Computed values

| Compound | System | Functional | Remark | (-1/0) CTL below the CBM [eV] | (-2/-1) CTL below the CBM [eV] | (-1/0) CTL above the VBM [eV] | (-2/-1) CTL above the VBM [eV] |
|---|---|---|---|---|---|---|---|
| interstitial O in amorphous Ga-Zn oxide (Ga:Zn = 5:1) | at a site where it rests at charge 0 as a peroxide ion, with O bonded to Ga at 1.92 Å, Ga at 2.02 Å, and O bonded to Zn at 1.99 Å, Ga at 2.05 Å | DD-PBE0 | a learned potential made the glass; not checked against measurements, and a related check on crystals missed; a single hole may be bound too weakly; one site in one model | 2.41 | 2.55 | 2.30 | 2.16 |